{"formula": "monoclinic Ag2GaAlO4", "sg": "C2/m, no. 12", "case": "at 15 gigapascals", "xc": "PET-OMAD-S+D3(BJ) (machine-learned potential)", "mean atomic volume [Å^3/atom]": 10}
{"formula": "monoclinic In8P3As2Sb3", "sg": "Pm, no. 6", "xc": "GGA-PBEsol", "shortest In–X distance (X in the first shell) [Å]": 2.538, "distance from In to its farthest first-shell neighbor [Å]": 2.816}